At the r2SCAN+rVV10 level, the reaction [C4H9S]* + Hf(MeCp)2Me2 → Me* + [C4H9S]Hf(MeCp)2Me (Hf(MeCp)2Me2 = dimethylbis(methylcyclopentadienyl)hafnium) at a full inhibitor layer of butanethiol (bound by BuSH → C4H9S* + ½ H2; 5.7 per nm²) on bare Ru(0001) surface (slab cell with a surface area of 1.57 nm²) (remark: not checked against measurements; a structure isn't fully relaxed; an inhibitor lifts off the surface, over an unknown barrier; from a constrained structure, not a true saddle) shows a TS energy relative to separated reactants of 3.38 eV and an activation energy E<sub>a</sub> referenced to the adsorbed state of 3.97 eV.
According to rev-vdW-DF2//r2SCAN+rVV10, the reaction O-H* + SiCl4 → O-SiCl3* + HCl on a-HfO<sub>2</sub> slab with 6.7 surface OH per nm² (slab cell with a surface area of 1.19 nm²) (remark: r2SCAN+rVV10 missed its lab check on barriers; a lower path may exist; an adduct forms first, over the path's highest saddle; one patch of a glass that a learned potential made; the saddle may be that of another motion) has an activation energy E<sub>a</sub> referenced to the adsorbed state of 0.67 eV, a transition-state energy (relative to the separated reactants, after an earlier step) of -0.49 eV and a transition-state energy of an earlier step on adsorption (relative to the separated reactants) of 0.04 eV.
At the transition-state theory on ωB97M-V//r2SCAN+rVV10 level, the reaction C2H3O2* + N2H4 → AcOH + NHNH2* at a full inhibitor layer of acetic acid (bound by AcOH + OH* → C2H3O2* + H2O; 0.7 per nm²) on SiOCH model surface of methylated a-SiO<sub>2</sub> (2.8 Si-CH<sub>3</sub>/nm², 1.4 OH/nm²) (surface cell area 1.45 nm², p = 10 Pa) (remark: r2SCAN+rVV10 missed its lab check on layers' densities and losses; a higher saddle may lie on the way; one patch of a glass that a learned potential made; the slab may have a lower form) shows an Arrhenius activation energy at 250 °C, relative to the adsorbed state of 0.76 eV, a log10 of the surface reaction rate constant relative to the adsorbed state, k in s⁻¹, T = 250 °C of 5.3, a base-10 logarithm of the reverse rate coefficient in s⁻¹ at 250 °C of 8.5 and a log10 of the probability of reaction per gas-surface collision at 250 °C of -8.6.
According to transition-state theory on r2SCAN+rVV10, the reaction [C4H9S]* + Ru(EtCp)2 → EtCp* + [C4H9S]Ru(EtCp) (Ru(EtCp)2 = bis(ethylcyclopentadienyl)ruthenium) at a full inhibitor layer of butanethiol (bound by BuSH → C4H9S* + ½ H2; 5.9 per nm²) on bare Cu(100) (1.01 nm² cell, gas at 10 Pa) (remark: not checked against measurements; a surface atom is drawn up, over an unknown barrier; an inhibitor lifts off the surface, over an unknown barrier; crowded by its periodic images; from a constrained structure, not a true saddle; with estimated vibrations) has a log10 A (s⁻¹), reaction from the adsorbed state, 250 °C of 13.7 and a log10 of the surface reaction rate constant relative to the adsorbed state, k in s⁻¹, T = 250 °C of -37.1.
According to transition-state theory on optB88-vdW//r2SCAN+rVV10, the reaction C12H28NSi* → CH3* + C11H25NSi* at a full inhibitor layer of (dimethylamino)dimethyl(octyl)silane (bound by SiMe2(nOct)(NMe2) → SiC12H28N* + ½ H2; 1.1 per nm²) on bare TiN(100) (1.78 nm² cell) (remark: r2SCAN+rVV10 missed its lab check on layers' densities and losses; a higher saddle may lie on the way; the products may lie far above their lowest places; the saddle may be that of another motion; with estimated vibrations) has a base-10 logarithm of the reverse rate coefficient in s⁻¹ at 250 °C of 12.5.
At the optB88-vdW//r2SCAN+rVV10 level, the reaction [C6H5O3P]H* + Hf(NMe2)4 → [C6H5O3P]Hf(NMe2)3* + HNMe2 (Hf(NMe2)4 = tetrakis(dimethylamido)hafnium) at a full inhibitor layer of phenylphosphonic acid (bound by PhPO3H2 → PC6H6O3* + ½ H2; 2.0 per nm²) on bare W(110) surface (slab cell with a surface area of 1.48 nm²) (remark: not checked against measurements; other bonds change too) shows a reaction energy to the adsorbed products, relative to the separated reactants of -3.41 eV and an energy of the separated products relative to the separated reactants of -3.13 eV.